DFT results

We ran PBEsol on NbPd2 (Immm) (at 4 GPa) and found that its density of states N(E) averaged over approximately EF ± 0.2 eV is 0.595 states/eV per atom and its mean carrier speed at the Fermi energy is 5.715 10⁵ m/s.
When InAsS4 (I-4) is calculated with PET-OMat-S (machine-learned potential), the c44 is 7.77 GPa, the VRH Poisson's ratio is 0.282, the isotropic aggregate VP is 2.614 km s⁻¹, the speed of sound (shear waves, polycrystal) is 1.440 km s⁻¹ and the ΘD (elastic) is 157.2 K.
When trigonal LaAu2InO4 (P-3m1) is calculated with r2SCAN+D3(BJ)-ATM, the average volume per atom is 17.1 Å^3/atom.
When trigonal Bi2H2ClI3 (P3m1) is calculated with rVV10, the me* is 0.33 m_e.